Calculated properties

At the PBEsol ΔSCF on r²SCAN+rVV10 geometries level, a Si atom (bonded to 3 O and C) of intact adsorbed (3-aminopropyl)triethoxysilane on (0001) surface of ruthenium with every fcc hollow occupied by one hydrogen atom (coverage 0.63 per nm²) (remark: its lab check passed, but had no case like this; at best metastable, as a reacted form is lower; the hole is probably overscreened in this small cell) shows a Si 2p3/2 BE (vs. EF, one-point calibration to experiment) of 101.78 eV.